formula, space group, theory, mean electron effective mass [electron masses]
pyrochlore calcium pyroniobate, -, r2SCAN, 0.79
As5Te7I, "Cm, No. 8", r2SCAN+D4, 0.23